DFT results

titanium disilicide (TiSi₂) in #63, vacancy-mediated migration of Co, replacing silicon, paired with a silicon vacancy, with a < c < b by r2SCAN (remark: not checked against measurements; activation energies built on it missed their lab check) → migration barrier within the (010) plane 1.01 eV, upper-bound activation energy for migration in three dimensions 2.17 eV, E_saddle,max (solute hops) − E_min (solute–vacancy pair) 1.01 eV